Computed values

TlHoS2 (R-3m) was studied in r²SCAN+rVV10 shifted to the HSE06 gap (remark: 4f levels left out), where its calculated absorption onset relative to the band gap equals 1.27 eV, its direct-transition absorption onset at α = 10 × 10⁴ cm⁻¹ equals 3.68 eV, its direct absorption coefficient at 589 nm equals 0.00 per μm and its ideal solar cell efficiency η (thickness L = 0.5 μm, direct absorption) equals 1.4 %.

Y2PtS (R-3m, no. 166) was studied in DFT (r2SCAN), where its mean atomic volume equals 23 A^3/atom.

In6Bi (R-3, no. 148) was studied in DFT (r2SCAN), where its R at λ = 450 nm equals 85 %, its R at λ = 550 nm equals 84 %, its R at λ = 633 nm equals 85 % and its R at λ = 650 nm equals 85 %.

Within DFT (r2SCAN), Cu5Au6Ge (Cmmm, no. 65) is found to have a real part of the dielectric constant at a wavelength of 633 nm of -12 and an imaginary permittivity ε″ at 633 nm of 8.8.

Within r²SCAN+rVV10, BaTa2Se6 (P-31m, no. 162) is found to have a mean atomic volume of 29 A^3/atom.

Within r²SCAN+rVV10, C10H10Na2O8S2 (P21/c) is found to have a C46 of -4.4 GPa.

Within DFT (r2SCAN), Y3Ru4Ge13 (Pm-3n, no. 223) is found to have a formation enthalpy of -0.4 eV per atom.

Within r²SCAN+U, Na2PbCuF6 (P21/c) is found to have a mean atomic volume of 14 A^3/atom.

Within DFT (r2SCAN), UOs2Zn20 (Fd-3m) is found to have a formation enthalpy of -0.1 eV per atom.

CuMgP2O7 (P-1) was studied in r²SCAN+U, where its mean net atomic charge of Cu from Bader analysis equals 1.34 e, its mean net atomic charge of Mg from Bader analysis equals 1.79 e, its mean net atomic charge of P from Bader analysis equals 3.90 e and its mean net atomic charge of O from Bader analysis equals -1.56 e.

InWO2 (C2/m, no. 12) was studied in r²SCAN+U, where its maximum sphere-projected spin moment equals 1.42 Bohr magnetons.

Within r²SCAN+rVV10 shifted to the HSE06 gap, Ba6Bi2SbN (P21/c, no. 14) is found to have a refractive index (589 nm, 20° from c) of 3.53, a refractive index at 589 nm for light polarized along b of 3.89 and a RI at 589 nm (vibration direction 55° from a) of 3.77.